DFT results

formula, symmetry, system, theory, remark, result
zinc-blende ZnS, No. 216, beryllium substituting for zinc, DFT-HSE06, -, only stable charge 0.00 e
"hydroxylated α-Al2O3(0001), with 15.3 bridging OH per nm²", -, "Si atom (in a molecule with no bond to the surface; bonded to O and 3 C) of intact adsorbed SiMe3(OMe), coverage 0.73 per nm²", r2SCAN+rVV10, -, bond length Si-O 1.67 Å; shortest bond length Si-C 1.86 Å; longest bond length Si-C 1.87 Å; height above the adsorbate-free surface's top heavy atom 3.6 Å
reaction Si2Cl6* → 2 SiCl3* on Si-terminated IrSi(011) (axes b < a < c) precovered with 19.1 Ir per nm², -, 1.57 nm² cell, optB88-vdW//rev-vdW-DF2, the same calculation in rev-vdW-DF2 missed its lab check on clean surfaces' barriers; DFT didn't follow the whole path; the saddle is mainly another motion than the bond's breaking; it binds differently on the clean surface; the clean surface's value is doubtful, "energy of the transition state less that on the clean surface, both relative to the gas -0.38 eV"
SiH2IOCH3 + CH3OH → SiH2(OCH3)2 + HI (gas-phase protonolysis), -, -, transition-state theory with Eckart tunneling on r2SCAN-D4//ωB97X-D3(BJ), the same calculation in ωB97M-V missed its lab check on rates, "log10 of the rate constant in cm³ molecule⁻¹ s⁻¹ (100 °C, high-pressure limit) -20.1; log10 of the rate constant in cm³ molecule⁻¹ s⁻¹ (200 °C, high-pressure limit) -19.0; log10 of the rate constant in cm³ molecule⁻¹ s⁻¹ (300 °C, high-pressure limit) -18.3; log10 of the rate constant in cm³ molecule⁻¹ s⁻¹ (400 °C, high-pressure limit) -17.7"
t-phase (P42/nmc) Hf0.5Zr0.5O2 with an uncompensated O-vacancy concentration of 3.12% of O sites, -, "clamped to the polar phase's (111) plane at +2% biaxial strain, in its own lowest orientation, one quasi-random Hf16Zr16O62 cell", DFT (LDA), "the same calculation in r2SCAN+rVV10 missed its lab check; the tetragonal cell is distorted, and is tetragonal only on average", energy relative to the polar Pca21 film 16.2 meV per formula unit
amorphous In-Ga-Zn oxide (In:Ga:Zn = 1:4:1), -, "O atom (bonded to 2 In and 1 Ga; 3.02 Å from the defect) at an O vacancy holding one H (charge +1; as H on metal; the missing O was bonded to 3 Ga; nearest metals Ga at 1.8 Å, Ga at 2.0 Å, Ga at 2.5 Å, Ga at 3.4 Å and In at 3.6 Å)", LAK on r2SCAN geometries, such values missed their lab check; a learned potential made the glass, quadrupole coupling C_Q of ¹⁷O 5.42 MHz
Fd-3m diamond containing 1.4×10²¹ cm⁻³ of substitutional Te (0.781% of all C sites), -, "periodic array of neutral dopants, at the undoped r2SCAN lattice, site symmetry 3m, no spin-orbit coupling", DFT-r2SCAN, "not checked against measurements; another form is close in energy, and other methods may prefer it", shift of the valence band edge on doping (aligned at the host's cores) 0.045 eV; spectral weight kept by the valence band edge 94 %; share of the valence band edge on Te 3.5 %
"hydrogenated amorphous silicon carbide (a-SiC:H, 42 at.% H, Si40C44H60 cell)", -, "reaction Si-CH3 + CH3OH → Si-OCH3 + CH4 of one molecule with one Si-CH3 bond, at one 1.86 Å bond picked as typical, with the attacked Si bonded to 4 C, and the leaving C to 3 H and 1 Si at angles of 107°, 113° and 114° to the bond", PBE0-D3(BJ) on r2SCAN+rVV10 geometries, "barely checked against measurements; the glass is a bond-switching model; probably about 0.2 eV too low, to judge by coupled cluster on molecules", transition-state energy (relative to the free gas and the empty glass) 2.88 eV; activation barrier (from the molecule's lowest state beside the bond) 2.66 eV